gas-phase ion-pair formation e⁻ + PHMe → PH⁻ + CH3⁺ + e⁻ by B2GP-PLYP-D3(BJ)//ωB97X-D3(BJ) (remark: not checked against measurements) → thermodynamic energy threshold E_thr at 0 K 11.65 eV
gas-phase dissociative electron attachment e⁻ + GeCl2(SMe2) → GeCl(SMe2) + Cl⁻ by B2GP-PLYP-D3(BJ)//ωB97X-D3(BJ) (remark: not checked against measurements) → thermodynamic energy threshold E_thr at 0 K 0.49 eV
the gas-phase dissociative ionization e⁻ + AlH(NHtBu) → Al(NHtBu)⁺ + H + 2 e⁻ by CCSD(T)//ωB97X-D3(BJ) (remark: not checked against measurements) → thermodynamic energy threshold E_thr at 0 K 9.65 eV
neutral loss of OH on electron ionization of gaseous Fe(OH)₂ (products: Fe(OH)⁺ + OH + 2 e⁻) by r²SCAN-D4//ωB97X-D3(BJ) (remark: not checked against measurements) → thermodynamic energy threshold E_thr at 0 K 12.16 eV
dissociative attachment process e + BaH₂ → H + BaH⁻ in the gas phase by PBE0-D3(BJ)//ωB97X-D3(BJ) (remark: not checked against measurements) → thermodynamic energy threshold E_thr at 0 K 1.61 eV
gas-phase dissociative electron attachment e⁻ + GeH3(SMe) → GeH2(SMe) + H⁻ by B2GP-PLYP-D3(BJ)//ωB97X-D3(BJ) (remark: not checked against measurements) → thermodynamic energy threshold E_thr at 0 K 2.84 eV
the gas-phase ion-pair formation e⁻ + ZrCpH3 → ZrCpH2⁺ + H⁻ + e⁻ by r²SCAN-D4//ωB97X-D3(BJ) (remark: not checked against measurements) → thermodynamic energy threshold E_thr at 0 K 8.62 eV
dissociative attachment process e + ZrBr₂ → Br + ZrBr⁻ in the gas phase by CCSD(T)//ωB97X-D3(BJ) (remark: not checked against measurements) → thermodynamic energy threshold E_thr at 0 K 3.43 eV
F⁻ formation from gaseous IrO₂F by electron-induced ion-pair dissociation, leaving IrO₂⁺ by CCSD(T)//ωB97X-D3(BJ) (remark: not checked against measurements; some of this molecule's thresholds have a large triples correction) → thermodynamic energy threshold E_thr at 0 K 11.07 eV
gas-phase dissociative electron attachment e⁻ + InMe2(SiH3) → InMe2 + SiH3⁻ by ωB97M-V//ωB97X-D3(BJ) (remark: not checked against measurements) → thermodynamic energy threshold E_thr at 0 K 1.26 eV
gas-phase dissociative ionization e⁻ + Nb(O)Me → NbO⁺ + CH3 + 2 e⁻ by B2GP-PLYP-D3(BJ)//ωB97X-D3(BJ) (remark: not checked against measurements) → thermodynamic energy threshold E_thr at 0 K 9.67 eV
gas-phase ion-pair process e⁻ + Ni(O₂CH)₂ → Ni(O₂CH)⁺ + O₂CH⁻ + e⁻ by B2GP-PLYP-D3(BJ)//ωB97X-D3(BJ) (remark: not checked against measurements; a ground state's spin is unsure) → thermodynamic energy threshold E_thr at 0 K 9.05 eV